DFT results

| crystal | space group | case | functional | result |
|---|---|---|---|---|
| wurtzite gallium nitride | P6$_{3}$mc, #186 | strontium incorporated on the gallium sublattice, charge +1, spin 1, about Cs symmetry, nucleus: Ga with 4 N at 1.93 to 1.95 Å, 4.64 Å from the atom with the most spin, mean of 2 alike | r2SCAN on HSE06 geometries | ⁶⁹Ga nuclear quadrupole coupling eQV_zz/h -5.47 MHz; integrated spin magnetization in the atom's Voronoi volume 0.004 electrons |
| β-Ga2O3 | C2/m | Al on Ga's site next to Zn on Ga's site, charge 0, spin 1/2, on the Ga site with 4 O at a mean 1.84 Å and the Ga site with 6 O at a mean 2.00 Å, about C1 symmetry, nucleus: Ga with 6 O at 1.93 to 2.09 Å, 3.43 Å from the atom with the most spin | hybrid DFT (HSE06) | ⁶⁹Ga nuclear quadrupole coupling eQV_zz/h -14.3 MHz; EFG asymmetry parameter η 0.29; integrated spin magnetization in the atom's Voronoi volume -0.002 electrons; s-projected spin magnetization within the atom's PAW sphere -0.001 electrons; p-orbital spin population in the atom's PAW sphere -0.002 electrons |